Formula & Theory & Remark & Reaction energy (each species adsorbed separately) [eV] \\
\hline
Al(CH$_{3}$)$_{3}$_ads + MoF$_{6}$_ads → Al(CH$_{3}$)$_{3}$F_ads + MoF$_{5}$_ads over Mo(110) & optB88-vdW//rev-vdW-DF2 & this method puts whole depositions too far uphill; an adsorbed state has a lower form, perhaps behind a barrier & -1.71 \\
SiCl$_{4}$* → SiCl$_{3}$* + Cl* on Ru(0001) & r²SCAN+rVV10//rev-vdW-DF2 & not checked against measurements & -2.58 \\
SiCl$_{3}$CH$_{3}$* → CH$_{3}$* + SiCl$_{3}$* on Ir(111) & RPBE//rev-vdW-DF2 & not checked against measurements & -0.66 \\